Calculated properties

Calculations on a freestanding sheet of ordered Ta$_{0.5}$Nb$_{0.5}$WS$_4$ with r2SCAN (remark: doubtful: it includes the strain energy of another functional's geometry) yield an alloy formation energy referenced to the corresponding NbWS$_4$ and TaWS$_4$ sheets of -0.447 meV per atom.